DFT-r2SCAN run on ordered BeGe0.5Si3.5O9 [P1] finished: theoretical density = 2.86 g/cm3, E_coh = 6.23 eV per atom
DFT-r2SCAN run on NiAs-type IrSn [P63/mmc] finished: theoretical density = 13.28 g/cm3, formation energy ΔEcp relative to the most competing phases = -19 meV/atom, E_coh = 5.41 eV per atom, DOS at the Fermi level = 0.37 per eV per atom
DFT-r2SCAN run on apatite-type strontium chloride phosphate finished: theoretical density = 4.13 g/cm3, formation energy ΔEcp relative to the most competing phases = -16 meV/atom, E_coh = 5.75 eV per atom
DFT-r2SCAN run on magnesium closo-dodecaborate (MgB12H12) [R-3] finished: theoretical density = 1.16 g/cm3, formation energy ΔEcp relative to the most competing phases = -123 meV/atom, E_coh = 4.43 eV per atom
DFT-r2SCAN run on thallium magnesium cadmium telluride Tl2Mg4Cd2Te7 [I-4m2] finished: theoretical density = 5.23 g/cm3, E_coh = 2.70 eV per atom
DFT-r2SCAN run on YRh3 intermetallic [P63/mmc] finished: theoretical density = 9.65 g/cm3, formation energy ΔEcp relative to the most competing phases = -18 meV/atom, E_coh = 5.71 eV per atom, DOS at the Fermi level = 0.81 per eV per atom
r²SCAN+rVV10 run on O13 Te5 Y2 [P-1] finished: theoretical density = 5.64 g/cm3, formation energy ΔEcp relative to the most competing phases = 5 meV/atom, E_coh = 4.83 eV per atom
DFT-PBEsol run on scandium hafnium titanium nitride ScHf7TiN11 [Cm] finished: theoretical density = 10.80 g/cm3, formation energy ΔEcp relative to the most competing phases = 39 meV/atom, DOS at the Fermi level = 0.19 per eV per atom